DFT results

[HSE06] substitutional C on an O site with added H near the amorphous HfO2/amorphous In3GaZn2O8 interface, 2.5 Å into the a-In3GaZn2O8 from interface 1 (remark: one site in one model; this method missed its lab check): C-13 A_iso for the atom with the most unpaired spin in the +2 charge state = 72.4 MHz